First-principles data

1. HfCl4 adsorbed on single-layer WS2 without a substrate, molecular adsorption, coverage 0.72 nm⁻²: ωB97M-V//r²SCAN+rVV10 (remark: not checked against measurements) adsorption energy (negative if bound) -0.54 eV
2. Hf0.5Zr0.5O2:Al,Ta (3.12 and 3.12 cat%, respectively) in the monoclinic P21/c phase, zero stress, one Hf15Zr15AlTaO64 special quasirandom structure (SQS): r²SCAN+rVV10 Z*(Al), mean 3.51 e, Z*(Hf), mean 5.18 e, Z*(Zr), mean 5.25 e, Z*(Ta), mean 6.21 e, Z*(O), mean -2.60 e
3. tantalum trialuminide [I4/mmm], (103) facet, outer planes as cut: Al/Al/Al/Ta at depths of 0.0/0.6/1.1/1.7 Å, axes: 3.8 × 3.8 × 8.6 Å: r²SCAN+rVV10//rev-vdW-DF2 (remark: not checked against measurements) work function Φ 3.97 eV; vs measured: Al3Ta (phase not stated): work function = 3 eV (1500 K, approximate)
4. amorphous SiO2 with a surface OH concentration of 4.1 × 10¹⁴ cm⁻², etch step (*O)SiF3 + NH3(g) → *OH + SiF3(NH2)(g) (NH3 breaking the last Si-O back bond; once the site has reacted with 2 HF), reacting Si initially has nearest neighbors F at 1.56, 1.57 and 1.57 Å and O at 1.60 Å and loses its bond to the one at 1.60 Å, 1.45 nm² cell: r²SCAN+rVV10 (remark: one patch of a glass that a learned potential made; one site of one small amorphous model; the surface is metastable, as it has a lower form) Si-N distance at the transition state (a bond that the reaction forms) 1.76 Å, O-H distance at the transition state (a bond that the reaction forms) 1.63 Å, scissile N–H bond length in the transition structure 1.07 Å, scissile Si–O bond length in the transition structure 2.68 Å
5. surface reaction SiH4(ads) + Br(ads) → SiH3(ads) + HBr(ads) on W(110): optB88-vdW//rev-vdW-DF2 (remark: not checked against measurements) reaction energy relative to isolated adsorbed species, without coadsorbate interactions 2.09 eV
6. extra Zn atom in amorphous hydrogenated SiC (SiC:H) containing 42% H, charge state +2, E_F at midgap, averaged over the lowest-energy site of each cell: DD-PBE0 on r²SCAN geometries (remark: not checked against measurements; the glass is a bond-switching model) solution energy relative to a free zinc atom 2.96 eV
7. the gas-phase reaction SiF3N(CH3)2 → CH3NCH2 + SiHF3: ωB97M-V//PBE0-D3(BJ) (remark: not checked against measurements) ΔH_r(T = 298 K) 170.6 kJ mol⁻¹
8. clean (111) surface of copper, bis(ethylcyclopentadienyl)ruthenium adsorbed on a full inhibitor layer of benzenethiol (bound by PhSH → C6H5S* + ½ H2; 5.4 per nm²), less one molecule per cell,, surface cell area 1.48 nm², p = 10 Pa: transition-state theory on optB88-vdW//r²SCAN+rVV10 (remark: not checked against measurements; with estimated vibrations) base-10 logarithm of the equilibrium fractional coverage of the intact adsorbate at 250 °C, without reactions -8.0